Simulation summary

| crystal | symmetry | case | theory | remark | result |
|---|---|---|---|---|---|
| adsorbate-free β-Si3N4(0001) | - | O atom (in C12H9Co2O6; bonded to C, and to Si of the surface; O-C 1.32 Å, O-surface Si 1.69 Å; one of 2 alike) of reacted dicobalt hexacarbonyl tert-butylacetylene (split into C12H9Co2O6 (on N and Si) and H (on N)), θ = 0.67 nm⁻² | HSE06 ΔSCF on r2SCAN+rVV10 geometries | not checked against measurements; the surface is metastable, as it has a lower form; other products may be lower | core-level O 1s binding-energy shift (relative to O bonded to C in gaseous CCTBA) -1.74 eV |
| 4H-SiC | P63mc | Al on Si's site next to O on C's site, 4H polytype, charge -1, on the Si site with 4 C at 1.88 to 1.89 Å and the C site with 4 Si at 1.88 to 1.90 Å, atom: O with 2 Si at 1.71 to 1.75 Å and 1 Al at 1.91 Å, part of the defect | PBEsol ΔSCF on r2SCAN geometries | such values missed their lab check | ΔEB(O 1s) relative to O_C (q = +2) -2.52 eV |